reaction Ir(EtCp)* + H* → Ir* + EtCpH* on Si-terminated IrSi(011) (axes b < a < c), EtCpH: 1-ethylcyclopentadiene by rev-vdW-DF2 (remark: the saddle is only one stage's, and another may be higher; a much lower path may exist; DFT didn't follow the whole path) → length of the breaking Ir-C bond in the transition state 2.09 Å, C-H bond length in the transition state (forming bond) 1.44 Å, rigid-slab imaginary frequency at the first-order saddle point, given as a positive number 912 1/cm, q$_{Bader}$(ads) at the TS -0.67 e, zero-point vibrational energy correction to the forward reaction barrier -0.12 eV
reaction Ir(EtCp)(cod)* → Ir(cod)* + (EtCp)* on Ir(111) precovered with 1.2 (EtCp) per nm², 1.61 nm² cell, cod: 1,5-cyclooctadiene by rev-vdW-DF2 (remark: the barrier may be too high, as the path starts above the reactants' lowest state; the saddle is mainly another motion than the bond's breaking) → length of the breaking Ir-C bond in the transition state 2.20 Å, rigid-slab imaginary frequency at the first-order saddle point, given as a positive number 34 1/cm, q$_{Bader}$(ads) at the TS 0.20 e, zero-point vibrational energy correction to the forward reaction barrier -0.09 eV
Ir(CH$_{2}$CHCH$_{2}$)* dissociation to Ir* + CH$_{2}$CHCH$_{2}$* over Al/Ir-terminated IrAl(110) by rev-vdW-DF2 (remark: DFT didn't follow the whole path) → length of the breaking Ir-C bond in the transition state 3.07 Å, rigid-slab imaginary frequency at the first-order saddle point, given as a positive number 93 1/cm, q$_{Bader}$(ads) at the TS -1.40 e, zero-point vibrational energy correction to the forward reaction barrier -0.08 eV